Calculated properties

We ran HSE06 on the (110) facet of MoNiCu₂ (P4mm, no. 99) (t_film = 9.1 Å) and found that its computed band-gap energy is 0.00 eV.
We ran PBEsol on O3-NaCoO₂ and found that its computed band-gap energy is 0.82 eV.
We ran TASK on the (110) surface of La2PdGa (P4/mmm) (10.3 Å film) and found that its computed band-gap energy is 0.00 eV.
We ran HSE06@PBE on the (11-20) facet of CdHgZnTe₃ (P3m1, no. 156) (t_film = 4.5 Å) and found that its computed band-gap energy is 2.49 eV.